Computed values

We ran GGA-PBEsol on the point defect S<sub>O</sub> in α-Al<sub>2</sub>O<sub>3</sub> (+4 charge state, S relaxes to an interstitial-like position next to the vacated site) and found that its on-site spring constant k<sub>min</sub> of sulfur in the most compliant direction is 20.0 eV/Å², its S self-force constant in the principal direction of intermediate stiffness is 30.0 eV/Å² and its largest eigenvalue of the on-site force-constant matrix of S is 31.1 eV/Å².

We ran RPBE on a Ta monomer on Zn(0001) (remark: the same calculation in r2SCAN+rVV10 missed its lab check on barriers) and found that its hopping barrier along the easiest diffusion direction is 1.067 eV.

We ran PBEsol on r2SCAN geometries on the point defect W<sub>Ta</sub> in Ta<sub>5</sub>N<sub>6</sub> in P6<sub>3</sub>/mcm (most favorable crystallographically distinct site) (remark: not checked against measurements) and found that its heat of solution of tungsten (references: bulk W and bulk Ta) is 2.16 eV.

We ran r²SCAN on an O atom (neighbours Zn at 2.01 Å (which has 4 O), In at 2.16 Å (5 O), In at 2.23 Å (5 O), In at 2.31 Å (6 O); 2.75 Å from the defect) at an O vacancy with one H 2.3 Å away (charge 0; as H on metal; the missing O was bonded to 4 In; the metals nearest to the vacant site are In at 1.9 Å, In at 2.3 Å, In at 2.6 Å, In at 2.8 Å and In at 3.5 Å) in amorphous In-Ga-Zn oxide (In:Ga:Zn = 2:1:1) (remark: not checked against measurements; a learned potential made the glass; this form is never the stable one in HSE06) and found that its Fermi contact coupling A<sub>iso</sub> of ¹⁷O is -37.9 MHz, its ¹⁷O hyperfine coupling A<sub>xx</sub> (smallest-magnitude principal value) is -31.9 MHz, its principal value of A(¹⁷O) with the second-largest magnitude is -32.6 MHz and its principal value of A(¹⁷O) with the largest magnitude is -49.1 MHz.